Within r²SCAN, CaMg2Cu (space group Cmcm) is found to have a C44 of 19.4 GPa, a C55 of 39.6 GPa and a C66 of 29.0 GPa.